Simulation summary

Crystal; Space group; Case; Functional; Remark; Excess energy over the bulk crystal (0 K) [eV/atom]; Excess energy per nominal surface area (0 K) [J/m²]
PtAl; P213; free-standing 0.73 nm thick (100) film, 6 atomic layers, both faces Al/Pt-terminated and cut 0.92 Å above the next Al/Pt layer; PBEsol on rescaled r²SCAN geometries; not checked against measurements; 0.404; 1.64
CoAl; Pm-3m; freestanding 2.4-nm-thick (110)-oriented thin film, 12-layer slab; DFT-PBEsol; not checked against measurements; 0.141; 2.40